First-principles data

Calculations on Ba$_{3}$FeNb$_{2}$O$_{9}$ (space group #164) with DFT-PBEsol yield a speed of sound (longitudinal, polycrystalline) of 6.310 km/s, a speed of sound (shear waves, polycrystal) of 3.496 km/s and a Debye temperature from elastic wave velocities of 488.6 K.